Benchmark for Cs2RuF6 (P-3m1)

Lattice constant a
- calculated, DFT (PBEsol): 6.168 Å
- experiment: 6.23 Å (hexagonal, X-ray powder diffraction)